First-principles data

Calculations on CdMg4SeTe4 [I4/mmm] (at 4 GPa) with DFT-HSE06 yield a calculated band-gap energy of 0.80 eV.

With DFT-HSE06, we obtain for MnGe4S2Se3 [R3m] (remark: not the ground state) a calculated band-gap energy of 0.94 eV.

With GW (G₀W₀@PBE), we obtain for ordered AgInSe0.5S1.5 [C2] (ε_biax = +0.5% in the (001) plane) a calculated band-gap energy of 1.00 eV.

Calculations on RhPt [I41/amd] with r²SCAN+D3(BJ) yield a calculated band-gap energy of 0.00 eV.